Calculated properties

We ran r²SCAN ΔSCF on r²SCAN+rVV10 geometries on a surface Hf atom (bonded to 6 O, and to O of the adsorbate; 1.8 Å below the adsorbate-free surface's top heavy atom; one of 2 alike) beside reacted HCOOH (split into CHO2 (on Hf) and H (on O)) on HfO2(-111) (monoclinic, hydroxylated, 2.3 terminal OH nm⁻² + 2.3 bridging OH nm⁻²) (coverage 0.76 per nm²) (remark: its lab check passed, but had no case like this; its calibration, in a metal, may not carry over; other products may be lower; less sure for a transition metal in a compound) and found that its core-level Hf 4f7/2 binding energy (from the vacuum level of the adsorbate-free surface, calibrated to one measured line) is 21.49 eV. We ran PBEsol ΔSCF on r²SCAN+rVV10 geometries on a Hf atom (in C6H17HfN2; bonded to H and 2 N, and to 2 O of the surface) of the adsorbed product of the step O-Hf(NEtMe)3* + H2 → O-HfH(NEtMe)2* + HNEtMe (earlier: Hf(NEtMe)4 binds at O-H and loses NEtMe as HNEtMe) on OH-terminated α-cristobalite SiO2(101) bearing 4.9 single Si–OH groups per square nanometer (coverage 0.61 per nm²) (remark: its lab check passed, but had no case like this; its calibration, in a metal, may not carry over; the product may have lower forms; less sure for a transition metal in a compound) and found that its core-level Hf 4f7/2 binding energy (from the vacuum level of the adsorbate-free surface, calibrated to one measured line) is 20.66 eV.